InNi₂Ti [Pmma, No. 51], (0 0 1)-oriented surface, no spin; DFT-r2SCAN; work function φ 4.44 eV
O₁₀SnTi₄ [P1̄, No. 2]; DFT-r2SCAN; formation energy per atom -3.00 eV per atom
Cu6NbO8 [I422]; DFT-r2SCAN; average volume per atom 12.7 Å^3/atom
FeSbSe [P21/c], (010) surface; DFT-r2SCAN (remark: on (010), next to Fe and Sb); kinetic barrier to dissociative adsorption of H₂ gas with the r2SCAN meta-GGA 0.55 eV; dissociation barrier of adsorbed H₂ (r2SCAN) 1.17 eV; H₂ dissociation TS energy (r2SCAN) 0.55 eV; r2SCAN dissociative adsorption energy of H₂ (adjacent fragments) -0.16 eV
YB2C2 [P4/mbm]; DFT-r2SCAN; average volume per atom 10.2 Å^3/atom
δ-NW, (0001)-oriented surface; RPBE; ΔE_H (RPBE) -0.34 eV; OH adsorption energy using the revised PBE functional of Hammer, Hansen and Nørskov -1.04 eV; difference in adsorption energy (H minus OH) calculated with the RPBE functional 0.70 eV
AlCd₂LiS₆Zn₂ [P1, No. 1], gap: HSE06, wavelength: 589, thickness: 500; r2SCAN with independent particles and HSE06's gap, at 589 nm; sub-direct-gap refractive index n(589 nm) 2.29; Δn at 589 nm (for hν < direct E_g) 0.028
half-Heusler AuMnSn; DFT-r2SCAN; average volume per atom 21.3 Å^3/atom
O₆Tl₃Y [Ia3̄, No. 206]; DFT-r2SCAN; magnetic moment per atom 0.00 μ_B/atom
Sc6C4O [C2/m], (20-1) surface; DFT-r2SCAN; surface energy per unit area 1.49 J m⁻²
N₇Ti₈ [P4₃32, No. 212]; DFT-PBEsol; average volume per atom 9.9 Å^3/atom
GaRuSc₂ [Fm3̄m, No. 225], (1 1 0)-oriented surface; DFT-r2SCAN; CH₄ adsorption energy ΔE_ads in the molecular state from r2SCAN -0.15 eV